According to r²SCAN, Co substitution for Ni at the Σ11 (113)[1-10] symmetric tilt GB in fluorite NiSi2 (segregation site: most compressed Ni, boundary area per solute atom = 0.72 nm²) (remark: not checked against measurements) has a segregation energy from a substitutional site in bulk NiSi2 (negative if bound) of 0.23 eV.